We ran HSE06 on FrRb₂Au₃P₂ (space group No. 166) and found that its calculated min. direct gap is 1.77 eV, its calculated energy gap including spin-orbit interaction is 1.68 eV and its calculated smallest direct gap including spin–orbit coupling (SOC) is 1.75 eV.